Relaxed structures from a DFT study of these cases:
- an O vacancy with added N near the interface of amorphous Al2O3 on β-Ga2O3(-201)
- an O vacancy near the interface of amorphous Al2O3 on β-Ga2O3(-201)

They can include metastable forms and reference structures, such as a clean host or a free molecule. Learned potentials proposed many of the starting structures, and made any amorphous part.

A periodic cell (Al48Ga60NO161, charge +1), relaxed in HSE06:
270
Lattice="10.5862 0 0 0.3246 10.5813 0 0 0 25.3893" pbc="T T T"
Al 0.478 9.953 0.035
Ga 5.971 8.701 0.113
Ga 3.68 6.666 0.224
Ga 7.844 0.162 0.428
Ga 9.884 2.268 0.364
Ga 1.696 4.246 0.441
O 3.383 4.862 0.816
O 5.451 6.954 0.764
O 7.614 9.089 1.017
O 0.999 2.679 1.075
O 6.214 4.021 1.145
O 0.415 5.529 1.071
O 4.769 9.962 1.1
O 9.602 0.482 1.179
O 6.651 1.443 1.25
O 3.895 1.921 1.23
O 8.4 6.143 1.169
O 2.613 7.698 1.29
O 10.492 8.502 1.32
O 1.852 10.434 1.322
O 8.826 3.394 1.425
Ga 6.452 5.895 2.007
Ga 4.34 3.765 2.082
Ga 2.074 1.606 2.234
Ga 8.689 8.034 2.184
Ga 3.22 9.282 2.16
Ga 1.041 7.193 2.251
Ga 5.069 0.797 2.409
Ga 7.269 2.904 2.469
Ga 9.374 4.952 2.488
Ga 10.842 10.11 2.633
O 4.936 5.318 3.108
O 7.112 7.371 3.137
O 2.761 3.216 3.156
O 3.314 0.39 3.294
O 5.504 2.527 3.33
O 9.892 6.715 3.267
O 7.66 4.637 3.362
O 2.073 6.03 3.434
O 4.284 8.188 3.419
O 1.48 8.832 3.415
O 9.249 9.458 3.448
O 0.619 1.083 3.483
O 6.45 10.258 3.508
O 8.316 1.769 3.602
O 10.518 3.93 3.578
Ga 3.784 6.496 3.954
Ga 5.983 8.538 4.009
Ga 1.656 4.357 4.069
Ga 7.786 0.106 4.157
Ga 10 2.266 4.15
Ga 9.753 6.859 5.138
Ga 3.189 0.502 5.153
Ga 5.375 2.629 5.189
Ga 7.556 4.746 5.21
Ga 1.377 8.932 5.253
O 4.887 0.943 5.716
O 9.257 5.187 5.736
O 0.845 7.259 5.749
O 7.066 3.064 5.759
O 3.061 9.416 5.752
O 1.492 4.466 5.938
O 3.668 6.585 5.866
O 5.861 8.687 5.897
O 7.68 0.235 6.001
O 2.058 1.685 5.981
O 9.863 2.367 6.003
O 4.225 3.814 5.957
O 6.41 5.933 5.964
O 8.607 8.026 5.964
O 10.79 10.134 6.004
Ga 4.845 5.361 6.943
Ga 4.092 8.328 6.936
Ga 0.492 1.111 6.986
Ga 8.095 2.004 7.018
Ga 2.67 3.23 6.97
Ga 10.277 4.119 6.992
Ga 1.89 6.208 6.96
Ga 7.047 7.465 6.958
Ga 9.223 9.561 6.989
Ga 6.245 10.46 6.969
O 9.298 0.75 8.013
O 6.531 1.423 8.005
O 0.9 2.879 8.001
O 8.717 3.55 8.023
O 3.092 5.003 7.992
O 0.336 5.635 8.013
O 5.266 7.104 7.979
O 2.514 7.76 7.953
O 7.444 9.202 7.994
O 4.703 9.872 7.972
O 1.52 0.042 8.234
O 3.701 2.171 8.218
O 5.877 4.302 8.231
O 8.067 6.402 8.24
O 10.247 8.493 8.245
Ga 3.224 0.481 8.749
Ga 5.385 2.623 8.778
Ga 7.562 4.736 8.811
Ga 9.763 6.815 8.806
Ga 1.365 8.933 8.764
Ga 5.159 7.212 9.84
Ga 7.332 9.31 9.85
Ga 9.177 0.863 9.864
Ga 0.766 3.009 9.852
Ga 2.958 5.115 9.855
O 0.279 1.329 10.423
O 2.461 3.439 10.417
O 4.646 5.554 10.442
O 6.84 7.643 10.448
O 9.012 9.765 10.434
O 3.107 0.596 10.617
O 5.272 2.728 10.649
O 3.991 8.391 10.622
O 1.231 9.044 10.632
O 6.176 10.516 10.623
O 8.03 2.06 10.659
O 10.202 4.187 10.679
O 7.459 4.85 10.693
O 1.807 6.292 10.684
O 9.64 6.923 10.688
Ga 1.326 0.233 11.612
Ga 6.457 1.478 11.629
Ga 3.515 2.367 11.646
Ga 2.436 7.833 11.648
Ga 4.615 9.942 11.606
Ga 8.645 3.605 11.673
Ga 5.667 4.488 11.698
Ga 0.24 5.724 11.704
Ga 7.864 6.569 11.733
Ga 10.063 8.69 11.667
O 1.972 1.758 12.63
O 10.675 10.251 12.631
O 4.707 1.13 12.714
O 6.875 3.238 12.725
O 4.1 3.917 12.665
O 6.287 6.021 12.724
O 8.508 8.113 12.68
O 2.839 9.568 12.651
O 0.64 7.498 12.799
O 5.643 8.879 12.843
O 7.483 0.411 12.857
O 9.675 2.553 12.893
O 1.267 4.653 12.881
O 9.064 5.319 12.867
O 3.425 6.819 12.962
Ga 0.811 2.957 13.346
Ga 9.187 0.859 13.366
Ga 2.945 5.116 13.45
Ga 7.337 9.303 13.365
Ga 5.124 7.238 13.456
Al 2.737 9.688 14.409
Al 4.626 1.14 14.509
Al 6.777 3.281 14.495
Al 0.505 7.625 14.605
Al 9.113 5.432 14.686
O 4.389 10.093 14.924
O 6.255 1.666 15.027
O 1.264 0.211 15.147
O 9.016 0.899 15.197
O 0.822 2.863 15.187
O 5.625 4.466 15.23
O 10.741 5.966 15.157
O 2.101 8.219 15.164
O 7.252 9.379 15.234
N 8.429 3.704 15.266
O 2.866 5.032 15.26
O 7.968 6.624 15.338
O 5.306 7.325 15.318
O 3.543 2.276 15.372
O 9.926 8.731 15.449
Al 6.373 6.004 15.892
Al 7.2 0.454 16.01
Al 1.912 1.649 15.971
Al 4.029 3.886 16.122
Al 9.895 2.772 16.201
Al 5.496 8.984 16.177
Al 10.445 10.36 16.188
Al 8.409 8.134 16.358
Al 1.407 5.207 16.472
O 8.1 3.084 16.64
O 5.575 0.071 16.987
Al 2.288 8.335 16.963
O 0.078 1.387 17.129
O 10.595 4.186 17.199
O 3.907 9.02 17.257
O 8.643 10.478 17.296
O 2.69 4.229 17.442
O 1.49 6.811 17.366
O 6.765 8.13 17.36
O 2.583 1.007 17.536
O 6.832 5.398 17.466
O 0.983 9.48 17.461
O 5.098 3.566 17.683
O 9.3 7.211 17.706
Al 4.07 0.11 17.9
Al 6.945 3.623 18.048
Al 1.049 0.443 18.295
Al 8.178 6.032 18.402
Al 3.825 4.179 18.748
Al 0.332 7.454 18.72
Al 7.799 0.53 18.903
Al 10.232 4.166 18.923
O 6.732 1.999 18.961
O 8.473 4.345 18.951
Al 6.622 8.318 19.136
O 4.431 0.489 19.618
O 10.707 5.791 19.572
O 2.096 7.943 19.626
O 4.181 5.625 19.665
O 4.913 8.407 19.701
O 7.481 6.872 19.766
O 7.537 9.664 19.763
O 9.151 0.715 19.94
O 0.46 2.917 19.86
O 10.299 8.62 19.936
O 1.17 0.205 19.959
O 3.497 2.971 19.986
Al 3.609 7.236 20.133
Al 5.274 2.12 20.189
Al 1.948 3.097 20.814
Al 4.44 9.782 20.796
Al 10.544 1.305 20.934
O 5.844 3.758 20.887
Al 1.239 9.135 20.862
Al 9.08 9.622 20.924
Al 5.046 5.336 21.324
Al 0.337 5.846 21.323
Al 8.001 6.526 21.433
O 1.678 4.685 21.666
O 9.252 5.259 21.844
O 4.114 6.898 21.8
O 2.939 9.464 21.754
O 5.479 1.503 21.887
O 10.627 10.259 21.939
O 1.579 1.855 21.951
O 0.923 7.348 22.009
O 8.673 8.054 21.955
O 6.417 6.256 22.09
O 5.566 9.354 22.073
O 9.514 2.23 22.255
O 8.171 10.568 22.342
Al 6.183 0.1 22.744
Al 5.631 3.144 22.717
O 4.302 4.402 22.708
Al 5.496 7.679 22.827
Al 8.906 3.754 22.91
Al 9.282 0.67 23.241
Al 2.672 4.773 23.162
O 7.2 3.704 23.463
Al 3.119 9.435 23.553
Al 1.742 1.744 23.678
Al 1 7.388 23.743
Al 8.643 8.311 23.705
O 6.929 7.989 23.988
O 3.062 0.557 24.089
O 2.069 3.431 24.143
O 2.23 6.154 24.203
O 4.285 8.193 24.179
O 9.887 7.057 24.252
O 1.545 8.971 24.264
O 0.25 1.046 24.366
O 5.281 2.419 24.36
O 9.75 4.169 24.42
O 9.434 9.746 24.415
O 6.196 10.517 24.489
O 8.271 1.689 24.685
Al 4.498 0.988 25.136
Al 6.817 2.885 25.127
Al 9.599 5.675 25.31

A periodic cell (Al48Ga60NO161, net moment 1 μB), relaxed in HSE06:
270
Lattice="10.5862 0 0 0.3246 10.5813 0 0 0 25.3893" pbc="T T T"
Al 0.451 9.939 0.024
Ga 5.961 8.685 0.114
Ga 3.663 6.661 0.217
Ga 9.864 2.255 0.349
Ga 7.821 0.147 0.417
Ga 1.673 4.238 0.438
O 3.361 4.858 0.818
O 5.436 6.945 0.772
O 7.595 9.081 1.026
O 0.973 2.671 1.077
O 0.386 5.519 1.068
O 4.754 9.956 1.105
O 9.583 0.468 1.171
O 3.872 1.91 1.241
O 6.195 4.019 1.162
O 8.381 6.135 1.165
O 6.641 1.435 1.264
O 2.602 7.693 1.292
O 10.477 8.494 1.315
O 1.836 10.428 1.319
O 8.802 3.385 1.413
Ga 6.439 5.89 2.012
Ga 4.326 3.764 2.081
Ga 2.063 1.604 2.229
Ga 1.027 7.192 2.248
Ga 8.678 8.03 2.181
Ga 3.205 9.28 2.161
Ga 5.057 0.795 2.416
Ga 7.257 2.901 2.479
Ga 9.366 4.949 2.475
Ga 10.832 10.111 2.625
O 4.922 5.317 3.115
O 7.103 7.367 3.142
O 2.747 3.217 3.154
O 3.304 0.389 3.299
O 5.493 2.527 3.335
O 9.882 6.718 3.261
O 7.655 4.638 3.361
O 2.061 6.032 3.43
O 4.277 8.189 3.418
O 1.471 8.835 3.412
O 9.242 9.456 3.445
O 0.608 1.083 3.478
O 6.443 10.258 3.51
O 8.312 1.768 3.601
O 10.509 3.931 3.568
Ga 3.772 6.499 3.954
Ga 5.975 8.538 4.011
Ga 9.995 2.268 4.149
Ga 1.645 4.36 4.067
Ga 7.781 0.105 4.155
Ga 9.749 6.879 5.134
Ga 3.188 0.518 5.157
Ga 5.372 2.645 5.194
Ga 7.554 4.766 5.209
Ga 1.374 8.952 5.252
O 4.888 0.957 5.714
O 7.067 3.08 5.749
O 9.258 5.205 5.725
O 0.844 7.276 5.739
O 3.06 9.43 5.748
O 1.49 4.483 5.933
O 3.663 6.601 5.863
O 5.858 8.704 5.896
O 7.681 0.255 5.996
O 2.058 1.708 5.973
O 9.866 2.387 5.997
O 4.222 3.835 5.951
O 6.408 5.956 5.957
O 8.607 8.051 5.957
O 10.79 10.162 5.993
Ga 4.845 5.381 6.944
Ga 4.092 8.351 6.94
Ga 0.497 1.134 6.988
Ga 8.098 2.027 7.014
Ga 2.672 3.25 6.974
Ga 10.282 4.142 6.987
Ga 1.893 6.231 6.956
Ga 7.047 7.489 6.959
Ga 9.226 9.588 6.988
Ga 6.248 10.482 6.974
O 2.515 7.784 7.948
O 9.307 0.78 8.007
O 6.534 1.449 7.998
O 0.908 2.903 7.996
O 8.719 3.577 8.006
O 3.096 5.026 7.987
O 0.337 5.663 7.997
O 5.267 7.128 7.976
O 7.449 9.231 7.991
O 4.703 9.895 7.971
O 1.534 0.065 8.224
O 3.713 2.188 8.209
O 5.884 4.32 8.214
O 8.078 6.424 8.217
O 10.265 8.524 8.221
Ga 3.231 0.506 8.764
Ga 5.392 2.646 8.786
Ga 7.567 4.763 8.8
Ga 9.771 6.851 8.791
Ga 1.375 8.961 8.775
Ga 5.165 7.252 9.843
Ga 9.194 0.904 9.864
Ga 0.787 3.038 9.856
Ga 2.975 5.148 9.857
Ga 7.343 9.36 9.856
O 0.298 1.359 10.414
O 2.486 3.466 10.399
O 4.667 5.585 10.424
O 6.856 7.681 10.416
O 9.034 9.803 10.41
O 3.116 0.632 10.626
O 8.044 2.102 10.647
O 5.285 2.762 10.648
O 10.215 4.224 10.643
O 4.003 8.433 10.624
O 1.254 9.087 10.634
O 6.184 10.565 10.618
O 7.47 4.887 10.668
O 1.826 6.332 10.67
O 9.669 6.987 10.656
Ga 1.347 0.278 11.632
Ga 6.473 1.524 11.644
Ga 4.636 9.98 11.627
Ga 3.522 2.408 11.664
Ga 8.659 3.654 11.654
Ga 5.686 4.528 11.698
Ga 0.254 5.761 11.682
Ga 7.884 6.632 11.705
Ga 2.45 7.869 11.665
Ga 10.08 8.737 11.667
O 1.963 1.818 12.627
O 10.688 10.304 12.615
O 4.716 1.168 12.718
O 6.895 3.286 12.715
O 4.113 3.96 12.652
O 6.314 6.066 12.692
O 8.515 8.181 12.651
O 2.868 9.609 12.67
O 7.509 0.45 12.844
O 9.12 5.432 12.761
O 0.682 7.546 12.785
O 5.675 8.909 12.834
O 9.671 2.617 12.904
O 1.287 4.678 12.86
O 3.457 6.841 12.953
Ga 9.204 0.906 13.363
Ga 0.812 3.005 13.41
Ga 7.358 9.353 13.416
Ga 2.957 5.147 13.461
Ga 5.155 7.268 13.462
Al 2.798 9.717 14.44
Al 4.661 1.19 14.524
Al 6.818 3.361 14.507
Al 9.155 5.539 14.583
Al 0.576 7.645 14.601
O 4.45 10.136 14.945
O 6.28 1.738 15.008
O 1.303 0.223 15.15
N 8.556 3.833 15.076
O 0.205 5.987 15.118
O 9.088 0.946 15.197
O 0.765 2.882 15.233
O 5.633 4.527 15.206
O 2.176 8.224 15.164
O 2.866 5.027 15.265
O 8.018 6.7 15.31
O 5.344 7.364 15.305
O 7.262 9.486 15.255
O 3.534 2.293 15.371
O 9.995 8.743 15.398
Al 6.445 6.06 15.899
Al 1.874 1.683 16.011
Al 7.315 0.653 16.112
Al 4.053 3.892 16.114
Al 9.682 2.688 16.234
Al 5.57 9.039 16.17
Al 10.501 10.331 16.181
Al 8.465 8.295 16.434
Al 1.368 5.152 16.457
Al 2.346 8.299 16.969
O 5.649 0.106 17.071
O 0.116 1.345 17.13
O 7.985 2.193 17.122
O 10.513 4.154 17.204
O 8.729 10.168 17.23
O 6.976 5.215 17.345
O 6.75 8.062 17.339
O 3.955 9.03 17.26
O 2.677 4.187 17.44
O 1.511 6.776 17.355
O 1.043 9.438 17.459
O 2.61 1.009 17.55
O 5.108 3.525 17.678
O 9.314 7.184 17.705
Al 4.1 0.119 17.923
Al 6.98 3.383 18.096
Al 1.085 0.404 18.289
Al 8.209 5.938 18.352
Al 3.826 4.118 18.739
Al 0.329 7.417 18.692
Al 7.793 0.554 18.8
Al 10.216 4.104 18.927
O 8.463 4.251 18.98
Al 6.63 8.271 19.109
O 6.611 1.913 19.187
O 10.695 5.745 19.563
O 2.106 7.903 19.632
O 4.358 0.437 19.671
O 4.177 5.563 19.676
O 7.471 6.794 19.71
O 4.925 8.34 19.716
O 7.548 9.635 19.692
O 9.134 0.685 19.889
O 0.452 2.872 19.871
O 10.302 8.582 19.921
O 1.158 0.17 19.96
O 3.478 2.939 20.008
Al 3.61 7.177 20.123
Al 5.203 2.062 20.29
Al 1.929 3.066 20.826
Al 1.225 9.101 20.848
Al 4.406 9.708 20.799
Al 10.516 1.273 20.903
Al 9.051 9.608 20.853
O 5.797 3.715 20.986
Al 0.315 5.817 21.31
Al 5.022 5.297 21.353
Al 7.979 6.49 21.386
O 1.655 4.657 21.673
O 9.229 5.232 21.839
O 4.087 6.863 21.807
O 2.907 9.423 21.77
O 8.637 8.027 21.911
O 10.589 10.238 21.917
O 5.391 1.471 21.985
O 1.56 1.823 21.96
O 0.895 7.317 22.006
O 6.403 6.24 22.074
O 5.533 9.319 22.088
O 9.481 2.205 22.244
O 8.135 10.534 22.327
Al 6.151 0.065 22.752
Al 5.595 3.132 22.77
O 4.279 4.411 22.778
Al 5.478 7.645 22.823
Al 8.876 3.731 22.904
Al 9.254 0.64 23.212
Al 2.636 4.759 23.172
O 7.18 3.693 23.498
Al 3.096 9.409 23.558
Al 1.723 1.718 23.681
Al 0.967 7.37 23.735
Al 8.617 8.3 23.656
O 6.91 7.971 23.984
O 3.041 0.53 24.105
O 2.042 3.408 24.15
O 2.184 6.133 24.216
O 9.852 7.044 24.238
O 4.26 8.159 24.188
O 1.519 8.949 24.265
O 0.226 1.024 24.361
O 5.26 2.414 24.414
O 9.732 4.151 24.413
O 9.407 9.725 24.402
O 6.185 10.497 24.505
O 8.249 1.669 24.683
Al 4.478 0.969 25.148
Al 6.809 2.873 25.151
Al 9.572 5.662 25.296

A periodic cell (Al48Ga60NO161, charge -1), relaxed in HSE06:
270
Lattice="10.5862 0 0 0.3246 10.5813 0 0 0 25.3893" pbc="T T T"
Al 0.456 9.954 0.019
Ga 5.965 8.695 0.11
Ga 3.667 6.671 0.212
Ga 9.868 2.263 0.346
Ga 7.824 0.156 0.409
Ga 1.676 4.247 0.441
O 3.364 4.867 0.822
O 5.44 6.951 0.768
O 7.6 9.09 1.024
O 0.976 2.68 1.079
O 0.389 5.528 1.068
O 4.76 9.962 1.106
O 9.589 0.474 1.169
O 3.877 1.917 1.244
O 6.2 4.028 1.168
O 8.385 6.143 1.165
O 6.647 1.441 1.269
O 2.607 7.7 1.293
O 10.482 8.501 1.313
O 1.841 10.435 1.318
O 8.803 3.392 1.411
Ga 6.441 5.896 2.011
Ga 4.33 3.77 2.082
Ga 2.067 1.609 2.229
Ga 1.032 7.198 2.25
Ga 8.682 8.035 2.178
Ga 3.211 9.285 2.163
Ga 5.063 0.799 2.418
Ga 7.262 2.905 2.485
Ga 9.369 4.954 2.476
Ga 10.836 10.114 2.622
O 4.926 5.322 3.114
O 7.106 7.372 3.137
O 2.751 3.221 3.152
O 3.308 0.391 3.299
O 5.497 2.53 3.338
O 9.886 6.721 3.261
O 7.662 4.64 3.364
O 2.068 6.033 3.426
O 4.284 8.189 3.415
O 1.476 8.838 3.411
O 9.246 9.46 3.44
O 0.613 1.086 3.474
O 6.45 10.257 3.507
O 8.321 1.767 3.597
O 10.516 3.931 3.562
Ga 3.776 6.501 3.959
Ga 5.98 8.539 4.015
Ga 1.65 4.363 4.069
Ga 7.786 0.106 4.157
Ga 10.002 2.27 4.151
Ga 9.755 6.875 5.138
Ga 3.192 0.514 5.161
Ga 5.377 2.64 5.201
Ga 7.561 4.76 5.216
Ga 1.378 8.95 5.255
O 4.896 0.948 5.706
O 7.076 3.071 5.741
O 9.269 5.197 5.717
O 0.854 7.268 5.729
O 3.07 9.42 5.737
O 4.226 3.831 5.949
O 1.498 4.479 5.93
O 3.671 6.595 5.862
O 5.865 8.697 5.895
O 7.685 0.247 5.994
O 2.061 1.706 5.967
O 9.871 2.383 5.995
O 6.411 5.951 5.955
O 8.609 8.046 5.953
O 10.792 10.159 5.986
Ga 4.098 8.343 6.944
Ga 0.5 1.129 6.994
Ga 8.103 2.02 7.019
Ga 2.676 3.245 6.98
Ga 10.286 4.136 6.992
Ga 4.852 5.373 6.954
Ga 1.898 6.225 6.959
Ga 7.053 7.48 6.968
Ga 9.23 9.582 6.995
Ga 6.254 10.474 6.977
O 2.518 7.779 7.938
O 9.31 0.772 8.003
O 6.535 1.442 7.987
O 0.913 2.897 7.993
O 8.721 3.572 7.995
O 3.103 5.017 7.987
O 0.341 5.66 7.986
O 5.274 7.117 7.978
O 7.454 9.22 7.992
O 4.707 9.889 7.961
O 1.548 0.046 8.201
O 3.725 2.173 8.195
O 5.898 4.304 8.206
O 8.089 6.406 8.21
O 10.276 8.508 8.207
Ga 3.237 0.496 8.767
Ga 5.399 2.635 8.794
Ga 7.576 4.75 8.818
Ga 9.777 6.84 8.798
Ga 1.38 8.953 8.777
Ga 9.193 0.899 9.873
Ga 0.783 3.028 9.866
Ga 2.983 5.129 9.868
Ga 5.177 7.231 9.856
Ga 7.35 9.342 9.867
O 0.319 1.327 10.373
O 2.493 3.441 10.382
O 4.68 5.559 10.419
O 6.871 7.658 10.412
O 9.047 9.786 10.392
O 3.124 0.612 10.619
O 8.032 2.102 10.618
O 5.282 2.742 10.645
O 10.206 4.224 10.618
O 4.007 8.417 10.613
O 1.263 9.07 10.627
O 6.186 10.55 10.61
O 7.47 4.875 10.674
O 1.829 6.317 10.66
O 9.677 6.98 10.652
Ga 1.346 0.266 11.634
Ga 4.641 9.964 11.629
Ga 6.48 1.518 11.651
Ga 3.527 2.388 11.666
Ga 8.659 3.646 11.686
Ga 5.697 4.505 11.722
Ga 0.247 5.745 11.691
Ga 7.894 6.607 11.732
Ga 2.454 7.85 11.663
Ga 10.085 8.72 11.667
O 1.973 1.799 12.616
O 4.108 3.946 12.635
O 8.517 8.171 12.639
O 10.693 10.277 12.605
O 4.724 1.146 12.717
O 6.902 3.26 12.715
O 6.313 6.052 12.695
O 2.876 9.589 12.661
O 7.521 0.422 12.816
O 9.739 2.527 12.772
O 1.297 4.652 12.833
O 9.125 5.408 12.761
O 0.691 7.52 12.774
O 5.679 8.882 12.823
O 3.466 6.821 12.943
Ga 9.208 0.887 13.362
Ga 0.808 2.986 13.4
Ga 7.358 9.337 13.41
Ga 2.956 5.128 13.453
Ga 5.158 7.25 13.481
Al 2.805 9.694 14.434
Al 4.681 1.172 14.531
Al 6.92 3.337 14.551
Al 0.57 7.603 14.595
Al 9.142 5.418 14.65
O 4.459 10.111 14.938
O 6.303 1.704 15.01
O 1.31 0.196 15.137
O 0.216 5.949 15.118
O 2.18 8.197 15.15
O 9.073 0.898 15.182
O 0.781 2.862 15.212
N 8.538 3.81 15.173
O 5.626 4.481 15.188
O 7.253 9.462 15.241
O 2.872 5.007 15.25
O 8.029 6.682 15.321
O 5.362 7.326 15.316
O 3.538 2.267 15.365
O 10.005 8.71 15.38
Al 6.467 5.98 15.871
Al 1.865 1.659 15.994
Al 7.328 0.604 16.1
Al 4.069 3.869 16.095
Al 9.672 2.747 16.193
Al 5.581 9.009 16.178
Al 10.473 10.307 16.18
Al 8.472 8.264 16.418
Al 1.39 5.149 16.452
Al 2.347 8.294 16.951
O 5.652 0.084 17.075
O 0.113 1.337 17.104
O 7.959 2.034 17.239
O 10.594 4.137 17.214
O 8.763 10.099 17.199
O 6.769 8.081 17.347
O 3.954 9.018 17.259
O 2.718 4.215 17.434
O 6.855 5.251 17.42
O 1.521 6.777 17.36
O 2.608 0.997 17.541
O 1.041 9.421 17.457
O 5.107 3.464 17.668
O 9.317 7.16 17.704
Al 4.101 0.115 17.917
Al 6.969 3.369 18.075
Al 1.076 0.4 18.268
Al 8.165 5.949 18.332
Al 7.814 0.646 18.74
Al 3.858 4.126 18.727
Al 0.322 7.422 18.674
Al 10.232 4.127 18.909
O 8.477 4.26 18.921
Al 6.656 8.313 19.1
O 6.603 1.956 19.247
O 10.713 5.758 19.568
O 2.123 7.919 19.644
O 4.348 0.454 19.672
O 4.199 5.571 19.68
O 7.486 6.826 19.714
O 4.946 8.361 19.717
O 7.561 9.691 19.668
O 1.162 0.188 19.946
O 9.145 0.715 19.869
O 0.451 2.898 19.883
O 10.31 8.597 19.912
O 3.486 2.966 20.015
Al 3.633 7.191 20.105
Al 5.192 2.08 20.306
Al 1.933 3.088 20.821
Al 1.233 9.119 20.829
Al 9.051 9.647 20.813
Al 4.407 9.723 20.794
Al 10.522 1.296 20.883
O 5.794 3.737 21.021
Al 0.323 5.832 21.306
Al 5.028 5.319 21.361
Al 7.987 6.518 21.379
O 1.661 4.673 21.683
O 9.231 5.253 21.839
O 4.097 6.888 21.801
O 2.909 9.448 21.772
O 8.641 8.057 21.903
O 10.591 10.264 21.905
O 5.371 1.492 22.006
O 1.572 1.841 21.956
O 0.895 7.329 22.011
O 6.414 6.263 22.079
O 5.531 9.342 22.093
O 9.487 2.227 22.245
O 8.135 10.561 22.324
Al 6.153 0.089 22.748
Al 5.594 3.158 22.783
O 4.287 4.449 22.808
Al 5.485 7.666 22.816
Al 8.88 3.752 22.901
Al 9.262 0.655 23.195
Al 2.637 4.775 23.178
O 7.187 3.712 23.512
Al 8.622 8.323 23.643
Al 3.102 9.424 23.553
Al 1.73 1.732 23.674
Al 0.969 7.386 23.734
O 6.917 7.991 23.982
O 3.046 0.545 24.11
O 2.046 3.421 24.155
O 2.185 6.149 24.223
O 9.854 7.064 24.24
O 4.266 8.175 24.189
O 1.525 8.964 24.266
O 0.233 1.039 24.359
O 5.266 2.435 24.429
O 9.739 4.168 24.412
O 9.413 9.743 24.396
O 6.193 10.515 24.507
O 8.254 1.683 24.688
Al 4.485 0.984 25.148
Al 6.82 2.888 25.156
Al 9.576 5.679 25.294
